First-principles data

Q: What does the Bethe-Salpeter equation (on r2SCAN's bands, from G0W0's gap) give for rock-salt BaO (Fm-3m) (gap: G0W0)?
A: The computed lowest dipole-allowed excitonic transition energy (using the G_0W_0 gap) is 3.69 eV.

Task: estimate the the Bethe-Salpeter equation (on r2SCAN's bands, from G0W0's gap) result for B1 FK (gap: G0W0).
Answer: computed lowest dipole-allowed excitonic transition energy (using the G_0W_0 gap) 9.04 eV

Task: estimate the the Bethe-Salpeter equation (on r2SCAN's bands, from G0W0's gap) result for cristobalite-type BO4P (I-4) (gap: G0W0).
Answer: computed lowest dipole-allowed excitonic transition energy (using the G_0W_0 gap) 10.81 eV